Simulation summary

With DFT-HSE06, we obtain for ordered SrZr0.25Ti0.75O3 in Pmmm an E_f of -3.29 eV/atom.
Calculations on Ba5Ag2Au2 in Cmce with DFT-r2SCAN yield an E_f of -0.45 eV/atom.
With DFT-HSE06, we obtain for Ag2SiS3 in P2_1/c an E_f of -0.48 eV/atom.
With r2SCAN+rVV10, we obtain for InSiTe3 in R-3 an E_f of -0.29 eV/atom.
With r2SCAN+rVV10, we obtain for Bi3TeSe6 in P2_1/m an E_f of -0.26 eV/atom.
Calculations on La2AlTe in Cmcm with r2SCAN+rVV10 yield an E_f of -1.12 eV/atom.
Calculations on Bi3InO6 in P-1 (no spin) with r2SCANh yield an E_f of -1.34 eV/atom.
With DFT-r2SCAN, we obtain for Y3MgN in Pm-3m an E_f of -0.83 eV/atom.
With r2SCANh, we obtain for NaAg16Cu7P8S32 in I-4 an E_f of -0.35 eV/atom.
With DFT-r2SCAN, we obtain for Y8GaAl7O24 in P-1 an E_f of -3.56 eV/atom.
Calculations on TiFe6Ge6 in P6/mmm with DFT-r2SCAN yield an E_f of -0.15 eV/atom.
Calculations on YVB4 in Pbam with DFT-r2SCAN yield an E_f of -0.77 eV/atom.
Calculations on Ga8AlGe3Br32 in C2/m with rev-vdW-DF2 yield an E_f of -0.73 eV/atom.
Calculations on Li3Cu6Al in P2_1/m with DFT-PBEsol yield an E_f of -0.06 eV/atom.
Calculations on Y5NiS4 in I4/m with DFT-r2SCAN yield an E_f of -1.89 eV/atom.
Calculations on HfSe2I2 in C2/m with DFT-HSE06 yield an E_f of -0.99 eV/atom.
With DFT-r2SCAN, we obtain for Ta4BS5 in C2/m an E_f of -1.15 eV/atom.
Calculations on thoreaulite (SnTa2O6) with DFT-r2SCAN yield an E_f of -2.74 eV/atom.
Calculations on In2HfF6 in P-3m1 with DFT-r2SCAN yield an E_f of -3.07 eV/atom.
Calculations on FeGa2F9 in P-3c1 with HSEsol yield an E_f of -2.77 eV/atom.
Calculations on InAl2N3 in Cmc2_1 with HSEsol yield an E_f of -1.07 eV/atom.
With DFT-r2SCAN, we obtain for double perovskite La2MgPtO6 an E_f of -2.75 eV/atom.
Calculations on Sb4S3 in R-3m with r2SCAN+D4 yield an E_f of -0.15 eV/atom.
With DFT-PBEsol, we obtain for BaCu6As2 in P4/mmm an E_f of -0.28 eV/atom.